DFT results

r2SCAN on HSE06 geometries gives Al on Si's site next to a vacancy of O in α-quartz SiO2 [P3221] (charge 0, spin 1/2, about C1 symmetry, nucleus: O with 2 Si at 1.60 to 1.62 Å, 1.6 Å from the atom with the most spin, the lower in isotropic coupling's size of 2 such) (remark: this charge is never the stable one) a ¹⁷O quadrupole coupling constant of -5.10 MHz and a Voronoi spin population of the atom of 0.071 electrons.
r2SCAN on HSE06 geometries predicts that interstitial O next to interstitial O in monoclinic HfO2 [P21/c] (charge -1, spin 1/2, about C1 symmetry, nucleus: O with 3 Hf at 2.04 to 2.11 Å, 2.52 Å from the atom with the most spin) (remark: this charge is never the stable one) has a ¹⁷O quadrupole coupling constant of 0.98 MHz and a Voronoi spin population of the atom of 0.033 electrons.
r2SCAN on HSE06 geometries gives a lanthanum dopant on an aluminum site in corundum (Al2O3) (charge +2, spin 1, about C1 symmetry, nucleus: O with 4 Al at 1.86 to 1.99 Å, 2.57 Å from the atom with the most spin) a ¹⁷O quadrupole coupling constant of 1.77 MHz and a Voronoi spin population of the atom of 0.046 electrons.
r2SCAN on HSE06 geometries gives a nitrogen dopant on an oxygen site in baddeleyite (ZrO2) (charge +2, spin 1/2, on the O site with 3 Zr at a mean 2.09 Å, about C1 symmetry, nucleus: O with 1 N at 1.38 Å and 3 Zr at 2.29 to 2.30 Å, 1.38 Å from the atom with the most spin) a ¹⁷O quadrupole coupling constant of -11.4 MHz and a Voronoi spin population of the atom of 0.128 electrons.
r2SCAN on HSE06 geometries gives a titanium vacancy in anatase TiO2 [I4_1/amd, #141] (charge 0, spin 1, about C1 symmetry, nucleus: O with 3 Ti at 1.94 to 1.97 Å, 2.86 Å from the atom with the most spin) (remark: the state is in doubt) a ¹⁷O quadrupole coupling constant of -0.85 MHz and a Voronoi spin population of the atom of 0.013 electrons.
PBEsol on HSE06 geometries predicts that an oxygen self-interstitial in InGaZnO4 [P2/m, #10] (Ga and Zn ordered in rows, charge +1, spin 1/2, about Cs symmetry, nucleus: O with 1 O at 1.31 Å, 1 Ga at 2.04 Å and 1 In at 2.31 Å, part of the defect and with the most spin) (remark: the state is in doubt; the sign means little, as η is near 1) has a ¹⁷O quadrupole coupling constant of -13.0 MHz.
r2SCAN on HSE06 geometries gives a boron dopant on a germanium site in α-quartz GeO2 (charge 0, spin 1/2, about C1 symmetry, nucleus: O with 1 Ge at 1.78 Å, with the most spin) a ¹⁷O quadrupole coupling constant of -14.6 MHz and a Voronoi spin population of the atom of 0.934 electrons.
DD-PBE0 on HSE06 geometries predicts that a hafnium vacancy in zircon-type HfSiO4 (charge -3, spin 1/2, about Cs symmetry, nucleus: O with 1 Si at 1.61 Å and 2 Hf at 2.13 to 2.30 Å, 2.74 Å from the atom with the most spin, mean of 2 alike) (remark: this charge is never the stable one; the sign means little, as η is near 1) has a ¹⁷O quadrupole coupling constant of -2.89 MHz.
r2SCAN on HSE06 geometries gives a copper dopant on a gallium site in β-Ga2O3 [C2/m, #12] (charge +1, spin 3/2, on the Ga site with 6 O at a mean 2.00 Å, about Cs symmetry, nucleus: O with 3 Ga at 1.86 to 2.08 Å and 1 Cu at 2.03 Å, 2.03 Å from the atom with the most spin, mean of 2 alike) a ¹⁷O quadrupole coupling constant of -2.63 MHz and a Voronoi spin population of the atom of 0.135 electrons.
DD-PBE0 on HSE06 geometries gives nitrogen in an interstitial position in HfZrO4 [Pc, #7] (polar orthorhombic phase, Hf and Zr in alternate (001) planes, charge -2, spin 1/2, about C1 symmetry, nucleus: O with 2 Zr at 2.03 to 2.61 Å and 2 Hf at 2.08 to 2.15 Å, 2.55 Å from the atom with the most spin) (remark: this charge is never the stable one; the sign means little, as η is near 1) a ¹⁷O quadrupole coupling constant of 0.48 MHz.
r2SCAN on HSE06 geometries gives a defect pair of a nitrogen dopant on an oxygen site and a zinc vacancy in wurtzite ZnO [P6_3mc, #186] (charge +1, spin 1, about C1 symmetry, nucleus: O with 4 Zn at 1.94 to 1.98 Å, 3.34 Å from the atom with the most spin) a ¹⁷O quadrupole coupling constant of -0.54 MHz and a Voronoi spin population of the atom of 0.017 electrons.
r2SCAN on HSE06 geometries predicts that an aluminum dopant on a silicon site in Si2N2O [Cmc2_1, #36] (charge +1, spin 1, about C1 symmetry, nucleus: O with 2 Si at 1.61 to 1.64 Å, 2.71 Å from the atom with the most spin) has a ¹⁷O quadrupole coupling constant of -5.04 MHz and a Voronoi spin population of the atom of 0.035 electrons.